Calculated properties

According to r2SCAN+rVV10, the V2GaC(0001) [P6_3/mmc]/La2SiO5(100) [P2_1/c] interface (remark: this method failed a lab check: work of separation) has a work of separation per unit area of 1.56 J/m².
At the r2SCAN+rVV10 level, P63/mmc WSe2(0001) on I4/mmm KAgO(101) shows a work of separation per unit area of 0.237 J/m², a minimum atom–atom distance between film and substrate of 3.10 Å and an interface dipole potential step ΔV of 1.08 eV.
At the r2SCAN+rVV10 level, the Ta(110) [Im-3m]/ZrO2(110) [Fm-3m] interface, lattice match 3 (remark: this method failed a lab check: work of separation) shows a work of separation per unit area of 2.30 J/m².
At the r2SCAN+rVV10 level, R-3m RbPrSe2(10-11) on F-43m InP(110), fit 3 shows a work of separation per unit area of 0.442 J/m², a minimum atom–atom distance between film and substrate of 2.63 Å and an interface dipole potential step ΔV of -1.50 eV.
At the r2SCAN+rVV10 level, Cmc21 Si2N2O(110) on P42/mnm MgTa2O6(101) shows a work of separation per unit area of 2.33 J/m², a minimum atom–atom distance between film and substrate of 1.62 Å and an interface dipole potential step ΔV of 0.596 eV.
According to r2SCAN+rVV10, the CsAgO(101) [I4/m]/CsHgF3(110) [Pm-3m] interface has a work of separation per unit area of 0.473 J/m², a minimum atom–atom distance between film and substrate of 2.05 Å and an interface dipole potential step ΔV of -2.71 eV.
At the r2SCAN+rVV10 level, Fm-3m CaF2(110) on P31c Si3N4(10-10) shows a work of separation per unit area of 1.74 J/m², a minimum atom–atom distance between film and substrate of 1.62 Å and an interface dipole potential step ΔV of -1.29 eV.
According to r2SCAN+rVV10, the Ta(100) [Im-3m]/YbHg(100) [Pm-3m] interface has a work of separation per unit area of 2.60 J/m², a minimum atom–atom distance between film and substrate of 2.82 Å and a ΔΦ (Ta relative to YbHg) of -0.113 eV.
According to r2SCAN+rVV10, the NbN(10-10) [P-6m2]/BaPd(010) [Cmcm] interface has a work of separation per unit area of 1.37 J/m², a minimum atom–atom distance between film and substrate of 2.78 Å and a ΔΦ (NbN relative to BaPd) of 3.43 eV.
According to r2SCAN+rVV10, the Nb3B4(001) [Immm]/SiS2(110) [Ibam] interface, lattice match 2 (remark: this method failed a lab check: work of separation) has a work of separation per unit area of 1.35 J/m².
At the r2SCAN+rVV10 level, Pnma MoO3(100) on Fm-3m CaO(100) shows a work of separation per unit area of 0.561 J/m², a minimum atom–atom distance between film and substrate of 2.54 Å and an interface dipole potential step ΔV of 2.56 eV.
At the r2SCAN+rVV10 level, the Sn(100) [I4_1/amd]/LaSe(100) [Fm-3m] interface, lattice match 2 shows a work of separation per unit area of 1.47 J/m², a minimum atom–atom distance between film and substrate of 3.32 Å and a ΔΦ (Sn relative to LaSe) of 1.89 eV.
At the r2SCAN+rVV10 level, the AlP(111)B [F-43m]/Ag3PSe4(010) [Pmn2_1] interface, lattice match 2 shows a work of separation per unit area of 1.39 J/m², a minimum atom–atom distance between film and substrate of 2.29 Å and an interface dipole potential step ΔV of 0.885 eV.
According to r2SCAN+rVV10, the SiO2(101) [P4_12_12]/BN(0001) [P6_3/mmc] interface has a work of separation per unit area of 0.929 J/m², a minimum atom–atom distance between film and substrate of 1.49 Å and an interface dipole potential step ΔV of 2.39 eV.
At the r2SCAN+rVV10 level, the Ca2PI(0001) [R-3m]/Al2O3(0001) [R-3c] interface shows a work of separation per unit area of 0.265 J/m², a minimum atom–atom distance between film and substrate of 2.96 Å and an interface dipole potential step ΔV of -0.987 eV.
According to r2SCAN+rVV10, the Ba2Nb5O9(001) [P4/mmm]/ZnGa2Te4(100) [I-4] interface (remark: this method failed a lab check: work of separation) has a work of separation per unit area of 0.894 J/m².